Computed values

- Ge(100)-2×1 with the dangling bond of every dimer atom saturated by one Br, etch step (*Ge)2(*GeBr)GeBr + MeOH(g) → (*Ge)2(*GeBr)Ge(OCH3) + HBr(g) (MeOH replacing Br), 1.28 nm² supercell: r2SCAN+rVV10 (remark: the saddle may be that of another motion) zero-point contribution to the activation barrier measured from the adsorbed reactant -0.08 eV, transition-state ZPVE relative to that of the separated reactants -0.07 eV